Computed values

| crystal | symmetry | case | theory | result |
|---|---|---|---|---|
| HfScTi2P2 | P4mm | - | PBEsol+DMFT | maximum long-time d-shell magnetic moment in the paramagnetic phase 0.187 μB; largest equal-time local magnetic moment of any d shell 1.646 μB; effective mass enhancement 1.171 |
| NbPt3 | Pm-3m | - | PBEsol+DMFT | maximum long-time d-shell magnetic moment in the paramagnetic phase 0.366 μB; largest equal-time local magnetic moment of any d shell 1.744 μB; effective mass enhancement 1.175 |
| Mg2MoWSe8 | C2 | - | PBEsol+DMFT | maximum long-time d-shell magnetic moment in the paramagnetic phase 0.058 μB; largest equal-time local magnetic moment of any d shell 1.778 μB |
| Ga₂Cu₂S₅ | P3̄m1, No. 164 | - | PBEsol+DMFT | maximum long-time d-shell magnetic moment in the paramagnetic phase 0.024 μB; largest equal-time local magnetic moment of any d shell 0.380 μB; effective mass enhancement 1.004 |
| ScCo2Al | Fm-3m | - | PBEsol+DMFT | maximum long-time d-shell magnetic moment in the paramagnetic phase 0.077 μB; largest equal-time local magnetic moment of any d shell 1.376 μB; effective mass enhancement 1.272 |
| Ni₅V | Cmmm, No. 65 | - | PBEsol+DMFT | maximum long-time d-shell magnetic moment in the paramagnetic phase 0.201 μB; largest equal-time local magnetic moment of any d shell 1.893 μB; effective mass enhancement 1.529 |
| VMgI₃Br | C2/m, No. 12 | - | PBEsol+DMFT | maximum long-time d-shell magnetic moment in the paramagnetic phase 3.020 μB; largest equal-time local magnetic moment of any d shell 3.114 μB |
| manganese disulfide | R3̄m, No. 166 | - | PBEsol+DMFT | maximum long-time d-shell magnetic moment in the paramagnetic phase 3.148 μB; largest equal-time local magnetic moment of any d shell 3.383 μB |
| ZrPdLi | Fmm2 | - | PBEsol+DMFT | maximum long-time d-shell magnetic moment in the paramagnetic phase 0.009 μB; largest equal-time local magnetic moment of any d shell 0.783 μB; effective mass enhancement 1.006 |
| Ti₂CuAs₃ | P4̄m2, No. 115 | on the lattice of CuHf2As3 | PBEsol+DMFT | maximum long-time d-shell magnetic moment in the paramagnetic phase 0.171 μB; largest equal-time local magnetic moment of any d shell 1.603 μB; effective mass enhancement 1.165 |
| TiPdSn | F-43m | on the lattice of HfPdSn | PBEsol+DMFT | maximum long-time d-shell magnetic moment in the paramagnetic phase 0.000 μB; largest equal-time local magnetic moment of any d shell 1.648 μB |
| YPd2Ga | Fm-3m | - | PBEsol+DMFT | maximum long-time d-shell magnetic moment in the paramagnetic phase 0.000 μB; largest equal-time local magnetic moment of any d shell 0.745 μB; effective mass enhancement 1.012 |
| B2 CoAl | Pm-3m | +1% biaxial strain in the (111) plane | PBEsol+DMFT | maximum long-time d-shell magnetic moment in the paramagnetic phase 0.150 μB; largest equal-time local magnetic moment of any d shell 1.322 μB; effective mass enhancement 1.398 |
| VHf₂CN₂ | Cm, No. 8 | on the lattice of Nb2VCN2 | PBEsol+DMFT | maximum long-time d-shell magnetic moment in the paramagnetic phase 0.282 μB; largest equal-time local magnetic moment of any d shell 1.704 μB; effective mass enhancement 1.157 |
| infinite-layer CuSrO₂ | - | +1.6% biaxial strain in the (001) plane | PBEsol+DMFT | maximum long-time d-shell magnetic moment in the paramagnetic phase 0.151 μB; largest equal-time local magnetic moment of any d shell 0.733 μB; effective mass enhancement 1.505 |
| Ga₂AlCo₂ | P3̄m1, No. 164 | - | PBEsol+DMFT | maximum long-time d-shell magnetic moment in the paramagnetic phase 0.205 μB; largest equal-time local magnetic moment of any d shell 1.359 μB; effective mass enhancement 1.402 |